At the r2SCAN + SOC level, p-type carriers in CsNbP₂O₈ (space group C2/m, no. 12) (remark: The holes are so heavy that they may hop rather than move in bands, which the calculation assumes) shows a S at carrier concentration 1e+18 cm⁻³ and T = 600 K of 781 μV K⁻¹, a S at carrier concentration 1e+19 cm⁻³ and T = 600 K of 583 μV K⁻¹, a S at carrier concentration 1e+20 cm⁻³ and T = 600 K of 385 μV K⁻¹ and a S at carrier concentration 1e+21 cm⁻³ and T = 600 K of 189 μV K⁻¹.
According to HSE06, n-type conduction in W₃Sc₂O₁₂ (space group Pbcn, no. 60) has a S at carrier concentration 1e+18 cm⁻³ and T = 600 K of -687 μV K⁻¹, a S at carrier concentration 1e+19 cm⁻³ and T = 600 K of -489 μV K⁻¹, a S at carrier concentration 1e+20 cm⁻³ and T = 600 K of -292 μV K⁻¹ and a S at carrier concentration 1e+21 cm⁻³ and T = 600 K of -110 μV K⁻¹.
According to r2SCAN + SOC, n-type conduction in ordered AgSn₀.₅Si₀.₅S₂ (space group Pmn2₁, no. 31) has a S at carrier concentration 1e+18 cm⁻³ and T = 600 K of -637 μV K⁻¹, a S at carrier concentration 1e+19 cm⁻³ and T = 600 K of -439 μV K⁻¹, a S at carrier concentration 1e+20 cm⁻³ and T = 600 K of -246 μV K⁻¹ and a S at carrier concentration 1e+21 cm⁻³ and T = 600 K of -91 μV K⁻¹.
According to r2SCAN + SOC, holes in pyrochlore Lu2Ge2O7 (space group Fd-3m) has a S at carrier concentration 1e+18 cm⁻³ and T = 600 K of 823 μV K⁻¹, a S at carrier concentration 1e+19 cm⁻³ and T = 600 K of 625 μV K⁻¹, a S at carrier concentration 1e+20 cm⁻³ and T = 600 K of 427 μV K⁻¹ and a S at carrier concentration 1e+21 cm⁻³ and T = 600 K of 230 μV K⁻¹.